Simulation summary

- hydroxylated rutile SnO2(110) with 4.7 terminal and 4.7 bridging OH per nm², surface Sn atom (bonded to 6 O, and to Zn of the adsorbate; 2.1 Å below the adsorbate-free surface's top heavy atom) beside the adsorbed product of the step O-H* + O-ZnEt* → (O)2Zn* + C2H6 (earlier: ZnEt2 binds at O-H and loses Et as C2H6), surface concentration Γ = 0.78 nm⁻²: r2SCAN+rVV10 (remark: the product may have lower forms) length of the shortest tin–oxygen bond 2.03 Å, distance from Sn to its farthest bonded O neighbor 2.19 Å, Sn–Zn(ads) bond length 2.73 Å